{"compound": "hexagonal Ag3Te (silver telluride)", "space_group": "P63/mmc, hexagonal", "system": "(0001) slab, film thickness 9.5 Å", "method": "r2SCAN", "density of states within about 0.2 eV of the Fermi level [states/eV per atom]": 0.234}